Computed values

At the optB86b-vdW on r2SCAN geometries level, vacancy-mediated migration of platinum in hexagonal Ti3SiC2 (titanium carbosilicide) in P63/mmc (substituting for Si, as a complex with a vacant Si site) (remark: not checked against measurements; activation energies built on it missed their lab check) shows an E_m in the (001) plane of 0.67 eV and a maximum saddle-point energy of the dopant-moving jumps, with the lowest dopant–vacancy pair as zero of 0.06 eV. At the r2SCAN on HSE06 geometries level, the nitrogen–yttrium complex (NO–YZr) in monoclinic zirconium(IV) oxide in P21/c (charge -1, spin 1/2, on the O site with 4 Zr at a mean 2.21 Å, about C1 symmetry, nucleus: Zr with 6 O at 2.07 to 2.25 Å and 1 N at 2.25 Å, 2.25 Å from the atom with the most spin) (remark: this charge is never the stable one; the isotropic part lacks core polarization; in a test radical the isotropic part was over 25% off the all-electron value) shows an axial hyperfine parameter b of ⁹¹Zr (defined by A∥ = a + 2b) of 0.82 MHz. At the r2SCAN+rVV10 level, Ca/Ta co-substituted Pca2₁ ZrO2 (Ca on 6.25% of cation sites, Ta on 12.5% of cation sites) (mechanically free, single SQS configuration Zr26Ta4Ca2O64, uniform polarization flip, spacer layers turn polar and polar layers turn into spacers) shows an average relative displacement of anions and cations on polarization reversal of 0.552 Å and a path-averaged dynamical charge of the anion of -1.98 e. At the r2SCAN ΔSCF on r2SCAN+rVV10 geometries level, an S atom (in C2H5S; bonded to C, and to C of the surface) of reacted EtSH (split into C2H5S (on C) and H (on C)) on bare diamond(100), with symmetric dimers (2×1) (adsorbate coverage of 0.99 per nm²) (remark: its lab check passed, but had no case like this; other products may be lower) shows a BE(S 2p3/2) relative to E_vac of the surface prior to adsorption (single-line experimental calibration) of 168.10 eV.